r2SCAN+rVV10 gives polar o-Hf0.5Zr0.5O2 co-doped on the cation sublattice with Ba (3.12%) and Ta (6.25%) (σ = 0, Zr15Hf14Ta2BaO64 SQS (one configuration), monodomain, direction 1 = longest axis, direction 3 = +P defined from the fluorite structure) (remark: not checked against measurements) a piezoelectric constant e33 of -1.59 C/m², a piezoelectric constant e31 of -1.88 C/m², a piezoelectric constant e32 of -1.71 C/m², a piezoelectric constant e15 of -0.22 C/m² and a piezoelectric constant e24 of 0.79 C/m².
r2SCAN+rVV10 gives the reaction O-ZrCl3* + H2O → O-ZrCl2(OH)* + HCl (co-reactant's ligand exchange; following O-H* + ZrCl4 → O-ZrCl3* + HCl; the grafted Zr is bonded to two O and one OH of the surface) on hydroxylated monoclinic HfO2 (-111) with terminal and bridging OH densities of 2.3 and 2.3 nm⁻² respectively (slab area 1.31 nm² per cell) a length of the new Zr-O bond in the product of 1.92 Å.
r²SCAN predicts that a Zn atom (bonded to 4 O; 2.95 Å from the defect) at an O vacancy (charge +2; the missing O was bonded to 1 In and 4 Zn; nearest metals Zn at 2.0 Å, Zn at 2.1 Å, Zn at 2.3 Å, In at 2.4 Å and Zn at 3.0 Å) in a-In-Zn-O (cation ratio In:Zn = 1:3) (remark: such values missed their lab check; a learned potential made the glass; includes a lasting rearrangement of the glass) has a quadrupole coupling C_Q of ⁶⁷Zn of 23.3 MHz and a field-gradient asymmetry η of 0.82.
r2SCAN+rVV10 predicts that the band of the Si-O stretch of OH bonded to Si (the higher in wavenumber of 2 such; one mode per cell) at the reacting site before the step O-H* + O-HfBr3* → (O)2HfBr2* + HBr (earlier: HfBr4 binds at O-H and loses Br as HBr) on a-SiO2 surface at a coverage of 4.1 OH/nm² (supercell cross-section 1.5 nm²) (remark: not checked against measurements; one small patch, and a learned potential made the glass) has an infrared intensity (per cell, field normal to the surface) of 8.3 km/mol.
ωB97M-V/C-PCM//B3LYP-D4 predicts that H2SO4-assisted hydrolysis of the Si–O bond in Si(OH)3-OH in water (reactants plus 3 explicit H2O, preformed etchant complex conc. 1 M, associative mechanism) (remark: this method missed its lab check; in ωB97M-V/SMD it lies below a neighboring minimum, so is no barrier from that side) has a Gibbs energy of the first transition state relative to the separated reactants (Si-O forms and H transfer, 25 °C) of 46.1 kJ/mol and a Gibbs energy of the second transition state relative to the separated reactants (H transfer, 25 °C) of 47.2 kJ/mol.
LAK with a full core hole on r2SCAN geometries gives an O atom (neighbours Ga at 1.85 Å (which has 4 O), Zn at 2.06 Å (3 O), In at 2.12 Å (5 O), Zn at 2.16 Å (4 O); 2.47 Å from the defect) at an O vacancy (charge 0; the missing O was bonded to 1 Ga and 2 Zn; nearest metals Ga at 1.4 Å, Zn at 1.5 Å, Zn at 2.1 Å, Zn at 3.1 Å and In at 3.5 Å) in non-crystalline In–Ga–Zn oxide with [In]:[Ga]:[Zn] = 2:1:3 (spectrum broadened by 1 eV, photon energies calibrated using the experimental ZnO peak) (remark: not checked against measurements; a learned potential made the glass) a peak cross-section of the O K-edge absorption (1st of 3 peaks) of 0.81 Mb, a peak cross-section of the O K-edge absorption (2nd of 3 peaks) of 0.87 Mb and a peak cross-section of the O K-edge absorption (3rd of 3 peaks) of 0.67 Mb.
harmonic transition-state theory on rev-vdW-DF2 gives the reaction Al(CH3CH(CH2)CH3)2(EtCp)* → Al(CH3CH(CH2)CH3)2* + (EtCp)* on Al-terminated RuAl(100) (remark: this method missed its lab check on barriers; an adsorbate's ring lies on the surface, and has nearly left its metal; no saddle, and the path may rise further) a log10 of the forward rate constant in s⁻¹ (200 °C) of 11.5, a log10 of the forward rate constant in s⁻¹ (300 °C) of 11.6 and a log10 of the forward rate constant in s⁻¹ (400 °C) of 11.7.
r2SCAN+rVV10 gives the band of the N-C stretch of CH3 bonded to N (mixed with the C-C stretch of CH3 bonded to C; the 2nd highest in wavenumber of 3 such; one mode per cell) at the reacting site after the step N-H* + Hf(NEtMe)4 → N-Hf(NEtMe)3* + HNEtMe on (10-10) face of AlN whose topmost Al atoms each carry one NH2 and whose topmost N atoms each carry one H (supercell cross-section 0.9 nm²) (remark: noisy force constants; the product may have lower forms) a share of the named motion in the band of 43 %.
RPBE gives the •Si≡O3 defect near the interface of SiO2 on Si-strained Si0.5Ge0.5(001) (3.6 Å into the amorphous SiO2 from interface 2, total charge 0, reaction: Si-F + H2O → Si-OH + HF) (remark: one path at one site in one model; not checked against measurements) an energy of the initial state relative to the neutral passivated site alone and H2O in the gas of 0.34 eV and an energy of the transition state relative to the neutral passivated site alone and H2O in the gas of 1.58 eV.
HSE06 on r2SCAN geometries gives an O atom (bonded to 3 In and 1 Ga; 2.77 Å from the defect) at an O vacancy holding one H (charge -1; as H on metal; the missing O was bonded to 3 In and 1 Ga; nearest metals In at 2.1 Å, In at 2.2 Å, Ga at 2.5 Å, In at 2.7 Å and In at 3.6 Å) in a-In-Ga-O (cation ratio In:Ga = 3:1) (remark: such values missed their lab check; a learned potential made the glass; it may ionize in a larger cell; metals trap two of the electrons, and in HSE06 such forms are almost never as stable as charge +1) a quadrupole coupling C_Q of ¹⁷O of 3.98 MHz.
PBEsol on r2SCAN+rVV10 geometries gives a shorted capacitor of polar (Pca21) Hf0.5Zr0.5O2 (001) between O-ended IrO2(100) electrodes (8 cation planes thick, ordered alloy, rutile IrO2 strained to fit the film, abrupt single-domain model, polarization counted from cubic fluorite, with 1 O added for each outermost cation at its top interface, at the top electrode) (remark: the same calculation in r2SCAN+rVV10 missed its lab check; carriers spilled into the film in r2SCAN+rVV10, so barriers and fields reflect a pinned band edge, not the interface; includes any change in the interface's bonding) a change in the electron barrier on polarization switching (pointing away from the electrode minus toward it) of -1.15 eV.
PBEsol on r2SCAN geometries predicts that the recoil ejection of H from the surface of H-passivated Si(111) (one H per top-layer Si) (outermost H atom held by 1 H-Si bond to the surface, recoil direction 25° from the outward normal with random open azimuth, 1.15 nm² cell, 0 K) (remark: the same calculation in r2SCAN missed its lab check on differences between elements' cohesive energies) has a frozen-atom removal energy (to take neutral H far away with every atom frozen) of 3.51 eV.
ωB97X-D3(BJ) gives the gas-phase proton-transfer reaction Nb(CH3O)5 + HI → Nb(CH3O)4I + CH3OH a Nb-O distance (reacting bond in the first reactant) of 1.90 Å, a Nb-O Mayer bond order (reacting bond in the first reactant) of 0.96, a Hirshfeld charge on the Nb in the first reactant of 1.00 e, a H-I distance (reacting bond in the second reactant) of 1.61 Å and a H-I Mayer bond order (reacting bond in the second reactant) of 0.99.
PBEsol (partly with r2SCAN force constants) + T-matrix and Boltzmann transport gives P replacing Ga (PGa) in ZnInGaO4 (indium gallium zinc oxide) (space group R3m) (ordered host, 1×10²⁰ defects per cm³ in charge state +2, excluding free-carrier scattering) (remark: the same calculation in r2SCAN missed its lab check on dopants that give free carriers; the defect's scattering is probably a little low; the real, disordered material conducts heat much less well) a lattice thermal conductivity at 300 K (along c) of 15.4 W/(m K).
RPBE//r2SCAN+rVV10 gives the reaction In(NMe3)* + NMe3(g) → In(NMe3)2* at a top In atom (originally bonded to 6 F) on (01-12) facet of InF3 (1.17 nm^2 surface supercell) (remark: not checked against measurements; a state may be metastable) a reaction energy of the ligand's uptake of 1.04 eV.
r2SCAN+rVV10 predicts that O3 precursor or reactant on an unpassivated β-Si3N4(10-10) surface (molecular adsorption, coverage 0.76 nm⁻²) (remark: not checked against measurements; a bond of the surface opens) has an adsorption energy (negative if bound) of -6.64 eV.